Formula  Symmetry  Case  Functional  Remark  Conduction-band effective mass [m_e]
Mg₂BeCd₂HgTe₆  Pm, no. 6  -  DFT-PBEsol  -  0.11
Ag2ZnSiO4  I-4  -  DFT (LDA)  -  0.28
W₃MoO₁₂  I4mm, no. 107  (110)-plane biaxial strain: -1%  DFT-PBEsol  doubtful  0.23
Ba₂SrPbS₄  P2/m, no. 10  -  hybrid DFT (HSE06)  doubtful  0.47
Ba₃La₄O₉  R3, no. 146  -  DFT-PBEsol  -  0.56
MgAg₂TiSe₄  I4̄, no. 82  -  DFT-PBEsol  doubtful  0.97
PdO₂F₂  P1̄, no. 2  (100)-plane biaxial strain: +1.6%  rev-vdW-DF2  -  2.05
Sr5PbS6  P-31m  -  DFT-PBEsol  doubtful  0.82
Cd2B2SiO7  P-421m  -  SCAN  -  0.40
MnInAsSe  R3m, no. 160  -  DFT (r2SCAN)  not the ground state  0.05
FrAgSnCl₂F₄  C2, no. 5  (001)-plane biaxial strain: -0.8%  DFT-PBEsol  -  0.62
H5NCl2  Imm2  +1.8% shear strain between [010] and [001]  rev-vdW-DF2  -  0.46
LiCuSe  P6₃/mmc, no. 194  -  vdW-DF3-opt2  -  0.07
Cd3SbCl3  Pm  -  MS-PBEl  -  0.21
SeO₂  P2₁2₁2₁, no. 19  under +2.4% shear between [100] and [001]  SCAN  -  1.29
CH₃Br  P2₁/c, no. 14  fixed CH₃Cl cell  HSE06+D3(BJ)  -  2.16
BTe₃O₃F₁₅  P6₃/m, no. 176  (0001)-plane biaxial strain: -1.5%  rVV10  -  1.11
LiSrHfNbO₆  F4̄3m, no. 216  -  SCAN  -  0.52
fcc Xe  Fm3̄m, no. 225  -  rVV10  -  0.35
Ca₂Sb₂O₇  P2₁, no. 4  -  HLE17  -  0.69
B5AlN4P2  R3  +1% biaxial strain in the (0001) plane, other dimensions held  hybrid DFT (HSE06)  -  0.70
ScIn₃C₃  P6₃/mmc, no. 194  fixed ScGa₃C₃ cell  HSE12s  -  0.62
Pb₄MgSe₂Te₃  I4mm, no. 107  -  r2SCAN+rVV10  -  0.25
Cd₃MgS₂Te₂  Pmm2, no. 25  under biaxial strain of +1.6% in the (100) plane, other dimensions fixed  DFT (r2SCAN)  -  0.14
Sr₃NiN₂O  P4/mmm, no. 123  (001)-plane biaxial strain: +1.5%  DFT (r2SCAN)  doubtful  2.96
C₄H₅N₃O₅  P1̄, no. 2  -  r2SCAN+D3(BJ)  doubtful  4.86
Sn3Si3N8  C2  -  hybrid DFT (HSE06)  -  0.29
CsBe₄As₃  P4/mmm, no. 123  -  AM05  -  0.36
Pb2ZnO2Cl2  C2/m  -  rev-vdW-DF2  -  0.47
Y₃Sc₃Al₂N₈  R3m, no. 160  -  HISS  -  0.36
PbMg₇S₆Se₂  P3m1, no. 156  -  DFT-PBEsol  -  1.24
GePbMg2O4  Pmm2  -  HLE17  -  0.48